Computed values

| formula | symmetry | case | method | result |
|---|---|---|---|---|
| Ta2VO6 | P-31m | (11-20) surface, 10.3 Å film | TASK | maximum atom-resolved spin moment 2.675 μB |
| Ca₆HfS₈ | Fm3̄m | neutral S vacancy (6-fold site), 30-atom supercell | r2SCAN0 | computed maximum bandgap in the neighbourhood of the Fermi energy 2.371 eV; computed energy separation between the highest filled and lowest empty states 1.573 eV |